Calculated properties

HSE06+BSE predicts that Li₂TaNbO₆ (Amm2, orthorhombic) (-0.5% biaxial strain parallel to (001)) has a lowest direct exciton binding energy of 1.604 eV, a lowest dipole-allowed exciton energy of 3.808 eV and a n(589 nm) with excitonic effects of 1.955. HSE06+BSE predicts that cubic Cs2NaAlF6 (Fm-3m) (+1% biaxial strain in the (001) plane) has a lowest direct exciton binding energy of 1.354 eV and a n(589 nm) with excitonic effects of 1.554. G0W0+BSE predicts that CaPbMo2O8 (I-4) has a lowest direct exciton binding energy of 0.835 eV, a lowest dipole-allowed exciton energy of 4.273 eV and a n(589 nm) with excitonic effects of 2.218. HSE06+BSE predicts that Lu₂CrO₆ (I4̄2m, tetragonal) (+3% shear, axes [110] and [001]) (remark: doubtful) has a lowest direct exciton binding energy of 1.666 eV and a lowest dipole-allowed exciton energy of 3.260 eV. HSE06+BSE predicts that CaV₂O₆ (C2/m, monoclinic) (-3% biaxial strain parallel to (001)) has a lowest direct exciton binding energy of 1.778 eV, a lowest dipole-allowed exciton energy of 2.793 eV and a n(589 nm) with excitonic effects of 2.150. HSE06+BSE predicts that RbMgTlF₄ (I4mm, tetragonal) has a lowest direct exciton binding energy of 0.934 eV, a lowest dipole-allowed exciton energy of 4.417 eV and a n(589 nm) with excitonic effects of 1.834. HSE06+BSE gives CsTl₂InCl₆ (R3, rhombohedral) a lowest direct exciton binding energy of 1.254 eV, a lowest dipole-allowed exciton energy of 3.664 eV and a n(589 nm) with excitonic effects of 1.983. HSE06+BSE predicts that dolomite-type BaB₂SnO₆ (-1% biaxial strain parallel to (0001)) has a lowest direct exciton binding energy of 0.953 eV and a n(589 nm) with excitonic effects of 1.847.